Simulation summary

* Pt/Ir(111) at +2% strain, 110 °C: RPBE energies in a Boltzmann average over cells with 0 to 3 CO CO coverage θ 0.25 ML
* Pt overlayer on Pd/Re(0001) held at 150 °C: RPBE energies in a Boltzmann average over cells with 0 to 3 CO CO coverage θ 0.25 ML
* Ir3Sn/Ir(111) under +1% strain at 100 °C: RPBE energies in a Boltzmann average over cells with 0 to 3 CO CO coverage θ 0.47 ML
* Ag3Pd/Ag(111) under −1% strain at 150 °C: RPBE energies in a Boltzmann average over cells with 0 to 3 CO CO coverage θ 0.039 ML
* Rh3Ag/Rh(111) at 100 °C: RPBE energies in a Boltzmann average over cells with 0 to 3 CO CO coverage θ 0.50 ML
* Pd3Au/Pd(111) under −0.2% strain at 60 °C: RPBE energies in a Boltzmann average over cells with 0 to 3 CO CO coverage θ 0.50 ML